Q: What does DFT (r2SCAN) give for IrCuAl2 (space group Cmme, No. 67)?
A: The root-mean-square displacement of Ir along one axis at 0 K is 0.028 Å, the root-mean-square displacement of Cu along one axis at 0 K is 0.042 Å and the root-mean-square displacement of Al along one axis at 0 K is 0.047 Å.

Q: What does DFT (r2SCAN) give for Bi2O2(SeO4) (space group Ccce, No. 68)?
A: The root-mean-square displacement of Bi along one axis at 0 K is 0.033 Å, the root-mean-square displacement of Se along one axis at 0 K is 0.036 Å and the root-mean-square displacement of O along one axis at 0 K is 0.063 Å.